[dielectric-dependent range-separated hybrid r2SCAN] interstitial Cu inside the layer in free-standing monolayer 1T-PtSe2: favoured charge state q for E_F in the middle of the gap = 0.00 e, maximum stable charge state = 1 e, lower end of the range of stable charges = -1 e
[HSE06 hybrid DFT] Pt_ad on free-standing monolayer PdSe2 (pentagonal) (remark: a charge is only barely stable): favoured charge state q for E_F in the middle of the gap = 0.00 e, maximum stable charge state = 1 e, lower end of the range of stable charges = -1 e
[rev-vdW-DF2] substitutional Al on the Sn site in a freestanding puckered SnSe monolayer (remark: a further charge may be stable): favoured charge state q for E_F in the middle of the gap = 1 e
[r2SCAN with HSE06 band edges] sinoite (Si2ON2), point defect Ar_i, μ_i = μ_i(pure element) for every species (remark: a lower state may be missing; not checked against measurements): favored charge state for the Fermi level at the gap center = 0.00 e